DFT results

At the r2SCAN+rVV10 level, La-Nb co-doped m-HfO2 (P21/c), 3.12 cat% La and 3.12 cat% Nb (σ = 0, single SQS configuration, Hf30LaNbO64) (remark: not checked against measurements) shows an energy relative to the polar Pca21 phase of -34.0 meV per formula unit.

At the DFT-LDA level, monoclinic (P21/c) Hf0.5Zr0.5O2 with V on 6.25% of the cation sites and N on 3.12% of the anion sites (stress-free, one quasi-random Hf15Zr15V2O62N2 cell) (remark: not checked against measurements) shows an energy relative to the polar Pca21 phase of -49.0 meV per formula unit.

According to GGA-PBEsol, antipolar orthorhombic (Pbca) Hf0.5Zr0.5O2 with W on 6.25% of the cation sites and compensating vacancies on 3.12% of the cation sites (stress-free, one quasi-random Zr15Hf14W2O64 cell) (remark: not checked against measurements) has an energy relative to the polar Pca21 phase of -0.3 meV per formula unit.

At the DFT-LDA level, tetragonal (P42/nmc) ZrO2:Sm with Sm at a cation-site fraction of 6.25% and compensating V_O at an O-site fraction of 1.56% (σ = 0, single SQS configuration, Zr30Sm2O63) (remark: the same calculation in r2SCAN+rVV10 missed its lab check) shows an energy relative to the polar Pca21 phase of -22.6 meV per formula unit.

At the DFT-LDA level, the tetragonal polymorph of HfO2 (P42/nmc) with 6.25% of its cation sites taken by La and 6.25% by Nb (σ = 0, single SQS configuration, Hf28La2Nb2O64) (remark: the same calculation in r2SCAN+rVV10 missed its lab check; the tetragonal cell is distorted, and is tetragonal only on average) shows an energy relative to the polar Pca21 phase of 31.1 meV per formula unit.

According to GGA-PBEsol, non-polar orthorhombic (Pbcn) HfO2 with Fe on 12.5% of the cation sites and compensating vacancies on 3.12% of the O sites (stress-free, one quasi-random Hf28Fe4O62 cell) (remark: not checked against measurements) has an energy relative to the polar Pca21 phase of 47.7 meV per formula unit.

At the r²SCAN level, t-phase (P42/nmc) ZrO2 with Si dopants on 3.12% of cation sites and non-charge-compensating vacancies on 1.56% of O sites (σ = 0, single SQS configuration, Zr31SiO63) (remark: the same calculation in r2SCAN+rVV10 missed its lab check) shows an energy relative to the polar Pca21 phase of -3.9 meV per formula unit.

At the r²SCAN level, gadolinium-doped o-HfO2 (Pbcn), dopant content 6.25% of cation sites, compensating oxygen-vacancy content 1.56% of oxygen sites (σ = 0, single SQS configuration, Hf30Gd2O63) (remark: not checked against measurements) shows an energy relative to the polar Pca21 phase of 47.2 meV per formula unit.